DFT results

Formula & Space group & Method & Volume per atom [A^3/atom] \\
\hline
Yb6Ni3Al7O24 & I-43d & r2SCAN+U & 10.8 \\